Calculated properties

* LaPd4Zn (Cmmm): HISS volume 18.2 A^3/atom
* AgPdCaSi₂ (I4̄m2): r2SCAN volume 18.1 A^3/atom
* SnInAgMg (Cm): PBEsol average Sn-site bond length (10 nearest neighbors) 3.069 Å
* ordered CaS₀.₅Se₀.₅ (R3̄m), uniaxially strained by +1.5% along [0001]: r2SCAN E_strain 1.337 meV/atom, σ_uniaxial (tensile > 0) 1.241 GPa